Simulation summary

Formula	Space group	Case	Method	Remark	C_Q(⁶⁹Ga) [MHz]
InGaZnO4 (IGZO)	P2/m	Zn-on-Ga antisite adjacent to a Zn-on-Ga antisite, Ga and Zn ordered in rows, charge +1, spin 3/2, about Cs symmetry, nucleus: Ga with 5 O at 1.84 to 2.15 Å, 3.97 Å from the atom with the most spin, mean of 2 alike	DD-PBE0 on HSE06 geometries	the sign means little, as η is near 1	-19.0